Simulation summary

DFT (PBEsol) predicts that an yttrium atom occupying a barium lattice site (YBa) in Ba2NiOsO6 in Fm-3m (1 in 8) has a density of states N(E) averaged over approximately E_F ± 0.4 eV of 0.479 states/eV per atom, a degree of spin polarisation around E_F of 36.02 %, a total spin magnetic moment of the cell of 16.2 Bohr magnetons and a maximum local spin moment of 1.606 Bohr magnetons. r2SCAN meta-GGA predicts that Pt7Ag2 in P-31m has a density of states N(E) averaged over approximately E_F ± 0.4 eV of 1.020 states/eV per atom. DFT (PBEsol) predicts that a bismuth atom occupying a copper lattice site (BiCu) in CaCu2O3 in Pmmn (1 in 16) has a density of states N(E) averaged over approximately E_F ± 0.4 eV of 0.305 states/eV per atom. r2SCAN+SOC predicts that Pd2AuZn3 in P4/mmm has a density of states N(E) averaged over approximately E_F ± 0.4 eV of 0.289 states/eV per atom.